{"formula": "tetragonal Zr₃GeO₈", "sg": "I-42m", "case": "Ge 3d core level, reference: germanium, in space group 227", "xc": "r2SCAN", "binding energy from the valence band top [eV]": 28.55, "binding energy shift [eV]": -0.81, "initial state part of the shift [eV]": -1.74, "screening part of the shift [eV]": 0.93}